Simulation summary

[r2SCAN+rVV10] glassy Zr0.52Y0.48O1.76 (remark: a learned potential made the glass): Cahill minimum lattice thermal conductivity at 300 K = 1.0 W m-1 K-1, Cahill-Pohl minimum thermal conductivity at high temperature = 1.2 W m-1 K-1, longitudinal sound speed cL = 5.94 km s⁻¹, vT = 3.10 km s⁻¹
[r2SCAN+rVV10] glassy Zr0.87Sc0.13OxNy (N/(N+O) = 0.49) (remark: a learned potential made the glass): Cahill minimum lattice thermal conductivity at 300 K = 1.0 W m-1 K-1, Cahill-Pohl minimum thermal conductivity at high temperature = 1.2 W m-1 K-1, longitudinal sound speed cL = 6.05 km s⁻¹, vT = 3.14 km s⁻¹
[r2SCAN+rVV10] amorphous Si30Te50S20 (remark: a learned potential made the glass; its conductivities tend to be high): Cahill minimum lattice thermal conductivity at 300 K = 0.24 W m-1 K-1, Cahill-Pohl minimum thermal conductivity at high temperature = 0.24 W m-1 K-1, longitudinal sound speed cL = 2.17 km s⁻¹, vT = 1.17 km s⁻¹
[r2SCAN+rVV10] glassy Si0.53Mg0.47OxNy (N/(N+O) = 0.43) (remark: a learned potential made the glass): Cahill minimum lattice thermal conductivity at 300 K = 1.4 W m-1 K-1, Cahill-Pohl minimum thermal conductivity at high temperature = 1.8 W m-1 K-1, longitudinal sound speed cL = 7.86 km s⁻¹, vT = 4.41 km s⁻¹